Computed values

GeSiO4 in P21/c, (001) surface, 7.0 Å film
functional: HSE06@PBE
computed smallest direct gap: 4.832 eV